transition-state theory on rev-vdW-DF2//r2SCAN+rVV10 (no better than guessing on published processes) gives the initial uptake of bis(ethylcyclopentadienyl)ruthenium with no inhibitor on bare Ru(0001) versus β-Si3N4(0001) with 6.0 Si-H and 6.0 NH per nm² (P_prec = 10 Pa) (remark: this method missed its lab check on sticking probabilities; first steps on ideal surfaces, not a film's selectivity; this approach missed its lab check on selectivity; uptake on Ru(0001) may be too high) a log10 of the uptake rate on Ru(0001) over that on H-terminated Si3N4 (150 °C) of 28.0, a log10 of the uptake rate on Ru(0001) over that on H-terminated Si3N4 (250 °C) of 23.6 and a log10 of the uptake rate on Ru(0001) over that on H-terminated Si3N4 (350 °C) of 20.6.